Simulation summary

PET-OMat-S (machine-learned potential) run on tetragonal ordered Ba0.5Sr1.5Zn in P4mm finished: volume = 39.2 Å³ per atom
MACE-MPA-0+D3(BJ) (machine-learned potential) run on triclinic CuAgAl2C2O2Cl8 in P1 (remark: doubtful) finished: energy of mixing from CuAlCOCl4 and AgAlCOCl4 in the P-1 structure = 4.214 meV/atom
GGA-PBEsol run on In3SbSe2 in I4/mmm finished: energy of formation = -0.33 eV per atom
vdW-DF2 run on trigonal SrRuTeO6 in P312, pressurized to 10 GPa finished: theoretical band gap = 0.00 eV
vdW-DF-C09 run on cubic AlTe in Fm-3m, [001] axis strained uniaxially by +1.5% finished: density of states within about 0.2 eV of the Fermi level = 0.450 states/eV per atom, mean Fermi velocity = 9.534 10⁵ m/s, energy relative to the unstrained cell = 1.897 meV/atom, uniaxial stress, positive in tension = 1.427 GPa
PET-OMat-S (machine-learned potential) run on rhombohedral Li4AgI5 in R3m finished: shear modulus (Hill average) = 4.61 GPa, Young's modulus (Hill average) = 12.64 GPa, elastic constant C11 = 23.92 GPa, elastic constant C12 = 13.35 GPa, elastic constant C13 = 11.73 GPa, elastic constant C33 = 25.01 GPa
GGA-PBEsol run on CdHgZn2S4 in Cm, +1.5% uniaxial strain along [010] (remark: doubtful) finished: mean electronic relative permittivity = 7.028, long-wavelength refractive index (mean over directions) = 2.651
HSE run on tetragonal BaAu2GaGe in I-4m2, -2.25% (110) biaxial strain finished: lowest optical phonon at the zone centre (negative if imaginary) = 54.10 cm⁻¹
HSE run on TaNb2Au6Ga3 in Cmmm finished: volume = 17.0 Å³ per atom
GW (G0W0@HSE06) run on GaAs in P42/mnm, +3.6% biaxial strain in the (001) plane, other dimensions held finished: theoretical smallest direct gap = 1.030 eV [experimental value: unstrained GaAs (F-43m): band gap 1.43 eV (bulk)]
r²SCAN+SOC run on BaAgAuGa2 in Imm2 finished: energy of formation = -0.50 eV per atom
GGA-PBEsol run on Be2CdHgSe4 in I-4 finished: elastic Debye temperature = 257.7 K
GGA-PBEsol run on cubic Mg2Si, +2% (111) biaxial strain finished: lowest optical phonon at the zone centre (negative if imaginary) = 248.1 cm⁻¹
r²SCAN run on tetragonal Hf2TaCN2 in I4mm, using the Hf2ZrCN2 cell parameters finished: resistivity times mean free path, ρλ (along c) = 29.48 10⁻¹⁶ Ω m²
HSE run on tetragonal ordered HgS0.25Se0.25Te0.5 in I-42m, [110] axis strained uniaxially by -2.4% finished: energy relative to the unstrained cell = 2.501 meV/atom, uniaxial stress, positive in tension = -1.100 GPa
PBE0-1/3 run on orthorhombic BaZnO2 in Cmcm finished: theoretical band gap = 5.34 eV
PET-MAD-S 1.6 (machine-learned potential) run on cubic Au3VTe4 in P-43m finished: energy of formation = -0.20 eV per atom
TM run on hexagonal ZrVAs2 in P63mc (remark: not the ground state) finished: theoretical band gap = 0.00 eV
r²SCAN run on monoclinic ordered Si0.5Sn0.5 in Cm finished: volume = 26.9 Å³ per atom
r²SCAN run on orthorhombic PtPd2 in Cmcm, [001] axis strained uniaxially by -1.5% finished: theoretical band gap = 0.00 eV
AM05 run on Ag4CuSi in P4/mmm finished: energy of formation = 0.27 eV per atom
r²SCAN run on tetragonal CdHfN2 in I41/amd finished: density = 10.41 g/cm³, mean distance to the nearest neighbour = 2.216 Å, lattice constant a = 4.522 Å, lattice constant c = 9.953 Å, mean distance from the Cd site to its 6 nearest neighbours = 2.447 Å
LDA run on orthorhombic Al2Te5 in Cmc21, +1% (001) biaxial strain finished: energy relative to the unstrained cell = 1.102 meV/atom, mean in-plane stress, positive in tension = 0.555 GPa
r²SCAN run on Ba2InO3F in P4/nmm finished: lowest optical phonon at the zone centre (negative if imaginary) = 41.68 cm⁻¹, mean electronic relative permittivity = 3.603, long-wavelength refractive index (mean over directions) = 1.898, birefringence (extraordinary less ordinary index) = -0.046